Simulation summary

MACE-MPA-0 (machine-learned potential) run on intermetallic Nb2V3Mo2 (R-3m) finished: Hill-averaged shear modulus GH = 49.23 GPa, E_VRH = 137.5 GPa, elastic tensor component C11 = 295.7 GPa, elastic tensor component C12 = 170.2 GPa, elastic tensor component C13 = 199.8 GPa, elastic tensor component C33 = 266.4 GPa